DFT results

compound & case & functional & remark & result \\
\hline
isolated neutral O–Ge atom pair & lowest-lying state found, classical elastic scattering, repulsive part of the interaction, vs. relative kinetic energy & scalar-relativistic r²SCAN & not checked against measurements & σ_m at 100 eV 2.41 Å²; σ_m at 300 eV 1.40 Å²; σ_m at 1000 eV 0.657 Å²; σ_m at 3000 eV 0.296 Å² \\
an isolated pair of neutral Ni and Ge atoms & lowest electronic state found, classical scattering by the repulsive part of the potential, by centre-of-mass energy & scalar-relativistic r²SCAN & not checked against measurements & σ_m at 100 eV 3.54 Å²; σ_m at 300 eV 2.27 Å²; σ_m at 1000 eV 1.22 Å²; σ_m at 3000 eV 0.616 Å² \\
isolated neutral Ne–Br atom pair & lowest-lying state found, classical elastic scattering, repulsive part of the interaction, vs. relative kinetic energy & scalar-relativistic CCSD(T) & not checked against measurements & σ_m at 100 eV 2.85 Å²; σ_m at 300 eV 1.70 Å²; σ_m at 1000 eV 0.829 Å²; σ_m at 3000 eV 0.374 Å² \\
isolated neutral Lu–Hf atom pair & lowest-lying state found, classical elastic scattering, repulsive part of the interaction, vs. relative kinetic energy & scalar-relativistic ωB97M-V & not checked against measurements & σ_m at 100 eV 5.09 Å²; σ_m at 300 eV 3.38 Å²; σ_m at 1000 eV 2.06 Å²; σ_m at 3000 eV 1.23 Å² \\
isolated neutral Al–Ti atom pair & lowest-lying state found, classical elastic scattering, repulsive part of the interaction, vs. relative kinetic energy & scalar-relativistic CCSD(T) & not checked against measurements; less sure, as one determinant describes the pair poorly & σ_m at 100 eV 3.17 Å²; σ_m at 300 eV 1.75 Å²; σ_m at 1000 eV 0.766 Å²; σ_m at 3000 eV 0.340 Å² \\
an isolated pair of neutral K and Fe atoms & lowest electronic state found, classical scattering by the repulsive part of the potential, by centre-of-mass energy & scalar-relativistic MP2 & not checked against measurements; far from CCSD(T), as second order isn't enough & σ_m at 100 eV 3.01 Å²; σ_m at 300 eV 1.80 Å²; σ_m at 1000 eV 0.965 Å²; σ_m at 3000 eV 0.461 Å² \\
an isolated pair of neutral As atoms & lowest electronic state found, classical scattering by the repulsive part of the potential, by centre-of-mass energy & scalar-relativistic MP2 & not checked against measurements & σ_m at 100 eV 3.90 Å²; σ_m at 300 eV 2.43 Å² \\
isolated neutral H–Lu atom pair & lowest-lying state found, classical elastic scattering, repulsive part of the interaction, vs. relative kinetic energy & scalar-relativistic LDA & not checked against measurements & σ_m at 100 eV 1.15 Å²; σ_m at 300 eV 0.563 Å²; σ_m at 1000 eV 0.220 Å²; σ_m at 3000 eV 0.0815 Å² \\
isolated neutral Ne–Cs atom pair & lowest-lying state found, classical elastic scattering, repulsive part of the interaction, vs. relative kinetic energy & scalar-relativistic ωB97M-V & not checked against measurements & σ_m at 100 eV 3.62 Å²; σ_m at 300 eV 2.16 Å²; σ_m at 1000 eV 1.07 Å² \\
isolated neutral Zn–Os atom pair & lowest-lying state found, classical elastic scattering, repulsive part of the interaction, vs. relative kinetic energy & scalar-relativistic MP2 & not checked against measurements & σ_m at 100 eV 4.40 Å² \\
isolated neutral Ga–Te atom pair & lowest-lying state found, classical elastic scattering, repulsive part of the interaction, vs. relative kinetic energy & scalar-relativistic LDA & not checked against measurements & σ_m at 100 eV 4.50 Å²; σ_m at 300 eV 2.90 Å²; σ_m at 1000 eV 1.63 Å²; σ_m at 3000 eV 0.855 Å² \\
isolated neutral Zn–In atom pair & lowest-lying state found, classical elastic scattering, repulsive part of the interaction, vs. relative kinetic energy & scalar-relativistic r²SCAN & not checked against measurements & σ_m at 100 eV 4.43 Å²; σ_m at 300 eV 2.84 Å²; σ_m at 1000 eV 1.54 Å²; σ_m at 3000 eV 0.816 Å² \\
isolated neutral Ti–Rb atom pair & lowest-lying state found, classical elastic scattering, repulsive part of the interaction, vs. relative kinetic energy & scalar-relativistic LDA & not checked against measurements & σ_m at 100 eV 4.15 Å²; σ_m at 300 eV 2.49 Å²; σ_m at 1000 eV 1.27 Å²; σ_m at 3000 eV 0.614 Å² \\
isolated neutral Cu–Ag atom pair & lowest-lying state found, classical elastic scattering, repulsive part of the interaction, vs. relative kinetic energy & scalar-relativistic PBE0 & not checked against measurements & σ_m at 100 eV 4.26 Å²; σ_m at 300 eV 2.67 Å²; σ_m at 1000 eV 1.45 Å²; σ_m at 3000 eV 0.787 Å² \\
isolated neutral Ar–I atom pair & lowest-lying state found, classical elastic scattering, repulsive part of the interaction, vs. relative kinetic energy & scalar-relativistic ωB97M-V & not checked against measurements & σ_m at 100 eV 4.97 Å²; σ_m at 300 eV 2.91 Å²; σ_m at 1000 eV 1.44 Å²; σ_m at 3000 eV 0.694 Å² \\
isolated neutral Be–Pd atom pair & lowest-lying state found, classical elastic scattering, repulsive part of the interaction, vs. relative kinetic energy & scalar-relativistic Hartree-Fock & not checked against measurements & σ_m at 100 eV 2.21 Å²; σ_m at 300 eV 1.23 Å²; σ_m at 1000 eV 0.545 Å²; σ_m at 3000 eV 0.230 Å² \\